* ScZr4TiSi4 in P4/m: HSE06 hybrid DFT computed Eg 0.0 eV
* SrMgAl4 in P6/mmm: r2SCAN meta-GGA computed Eg 0.0 eV
* chalcopyrite ZnGeAs2 in I-42d, ε_[100] = -3%, uniaxial: evGW0@r2SCAN computed Eg 1.1 eV; vs experiment: unstrained ZnGeAs2 (chalcopyrite, I-42d): band gap 1.15 eV (300 K)
* Hf4IrAg in P4/mmm: r2SCAN meta-GGA computed Eg 0.0 eV